Calculated properties

Si₂Ti [Fddd, No. 70], randomly placed Ti vacancies, 11.9 per 100 lattice sites, or 36% of the Ti sites by LDA on PBEsol geometries => density of states at the Fermi level 0.45 states/(eV atom)
CW [P6̄m2, No. 187], free-standing 0.6 nm diameter [2-1-10] nanowire, 8 atoms per repeat, as W4C4 by RPBE on rescaled r2SCAN geometries => density of states at the Fermi level 0.591 states/(eV atom)
MoSi₂ [I4/mmm, No. 139], randomly placed P atoms on Si sites, 5.8 per 100 lattice sites, or 9% of the Si sites by PBEsol => density of states at the Fermi level 0.18 states/(eV atom)
WSi2 [I4/mmm], randomly placed interstitial O atoms, 5.8 per 100 lattice sites by PBEsol => density of states at the Fermi level 0.12 states/(eV atom)